Calculated properties

With DFT (r2SCAN), we obtain for zinc blende GaN with Zn on 4.17% of the cation sites and Nb on 2.08% of the cation sites (stress-free, one quasi-random Ga45Zn2NbN48 cell) (remark: not checked against measurements) an energy relative to the wurtzite phase of 23.5 meV per formula unit. With DFT (PBEsol), we obtain for layered hexagonal Al0.67Sc0.33N doped with 16.7 cat% In, held flat (stress-free, Al24Sc16In8N48 SQS supercell, one configuration) (remark: not checked against measurements) an energy relative to the wurtzite phase of 93.3 meV per formula unit. With r2SCAN+rVV10, we obtain for layered hexagonal AlN doped with 16.7 cat% Er, held flat (stress-free, Al40Er8N48 SQS supercell, one configuration) (remark: not checked against measurements) an energy relative to the wurtzite phase of 230.8 meV per formula unit. Calculations on AlN in the NaCl (B1) structure containing 6.25% zinc and 2.08% molybdenum on the metal sites (stress-free, Al44Zn3MoN48 SQS supercell, one configuration) with DFT-LDA (remark: the same calculation in r2SCAN+rVV10 missed its lab check) yield an energy relative to the wurtzite phase of 211.0 meV per formula unit.